| crystal | space group | case | theory | result |
|---|---|---|---|---|
| intermetallic Zr6PdSn2 | No. 157 | Sb_Sn, site fraction 1/6 | r²SCAN | cell length a 7.969 Å; length of lattice vector c 3.613 Å; ⟨d_NN⟩ (dopant site, 9-fold coordination) 3.010 Å; relative change in volume per atom -0.072 % |
| γ-MoC | P-6m2 | Ge substituting for Mo, 1 in 18 | LDA | average DOS within approximately ±0.4 eV of the Fermi level 0.301 states/eV per atom |